Crystal & System & Functional & Remark & Result \\
\hline
bare Si(100), with buckled dimers (p(2×2)) & one impact of a neutral 25 eV Ar atom, incident at 30° from the normal, on a line that passes 0.69 Å from Si at the top and 1.27 Å from Si 1.4 Å below the top, slab at 0 K, depths below the host's highest atom, negative above it & r2SCAN molecular dynamics & one trajectory, not a mean & distance from the projectile to its nearest atom (at 51.6 fs) 2.80 Å; distance from the projectile to its nearest atom (at 80.2 fs) 2.63 Å; distance from the projectile to its nearest atom (at 143.5 fs) 2.87 Å; distance from the projectile to its nearest atom (at 212.5 fs) 3.91 Å; distance from the projectile to its nearest atom (at 260.5 fs) 4.04 Å \\
rearranged form of amorphous Si3N4 with F and NH & one impact of a neutral 50 eV Ar atom, incident at 30° from the normal, on a line that passes 0.63 Å from N 1.0 Å below the top and 1.27 Å from H 0.8 Å below the top, slab at 0 K, depths below the host's highest atom, negative above it & r2SCAN molecular dynamics & one trajectory, not a mean; a learned potential made the glass & distance from the projectile to its nearest atom (at 0.8 fs) 3.04 Å; distance from the projectile to its nearest atom (at 5 fs) 2.69 Å; distance from the projectile to its nearest atom (at 9.2 fs) 2.48 Å; distance from the projectile to its nearest atom (at 13.4 fs) 2.45 Å; distance from the projectile to its nearest atom (at 17.7 fs) 2.06 Å; distance from the projectile to its nearest atom (at 22.2 fs) 1.61 Å \\
Cl-terminated Si0.5Ge0.5(100)-(2×1) (one Cl per dimer atom) & one impact of a neutral 25 eV Xe atom, incident along the normal, on a line that passes 0.53 Å from Cl 2.0 Å above the top and 1.22 Å from Ge at the top, slab at 0 K, depths below the host's highest atom, negative above it & r2SCAN molecular dynamics & one trajectory, not a mean & distance from the projectile to its nearest atom (at 1.3 fs) 4.06 Å; distance from the projectile to its nearest atom (at 11.6 fs) 3.44 Å; distance from the projectile to its nearest atom (at 22.3 fs) 2.81 Å; distance from the projectile to its nearest atom (at 33.4 fs) 2.25 Å; distance from the projectile to its nearest atom (at 46.2 fs) 2.04 Å; distance from the projectile to its nearest atom (at 67.8 fs) 2.22 Å \\